Computed values

Task: estimate the DFT-r2SCAN result for V3Zn in Pm-3n.
Answer: bulk modulus 133 GPa

Task: estimate the r2SCAN+rVV10 result for CsGe3As3 in Pnma, orthorhombic.
Answer: bulk modulus 25 GPa

Q: What does DFT-r2SCAN give for Eu3InO in Pm-3m?
A: The bulk modulus is 50 GPa.

Q: What does DFT-r2SCAN give for Mg3Rh3Bi intermetallic in R-3m, rhombohedral?
A: The bulk modulus is 112 GPa.